Simulation summary

HSE gives a Cu interstitial defect adjacent to a La atom occupying a Hf lattice site in monoclinic HfO2 [P21/c, #14] (charge +1, spin 1/2, about C1 symmetry, nucleus: Hf with 7 O at 2.06 to 2.21 Å and 1 Cu at 2.56 Å, 2.56 Å from the atom with the most spin) (remark: hardly checked against measurements for such a metal; the isotropic part lacks core polarization) a ¹⁷⁷Hf principal hyperfine coupling constant (smallest in magnitude) of -4.96 MHz, a ¹⁷⁷Hf HFC principal value A_ii (second largest in magnitude) of -5.29 MHz and a hafnium-177 hyperfine interaction tensor eigenvalue farthest from zero of -6.03 MHz.